Calculated properties

Compound & System & Method & Remark & -1/-2 CTL referenced to the 4H-SiC VBM [eV] \\
\hline
a Si vacancy with 2 N in place of 2 C beside it near the interface of SiO2 on the polar faces of 4H-SiC & 3.2 Å into the 4H-SiC from interface 1, the Si face, (0001), of 4H-SiC against SiO2 & HSE06 hybrid DFT & one site in one model; this method missed its lab check & 2.20 \\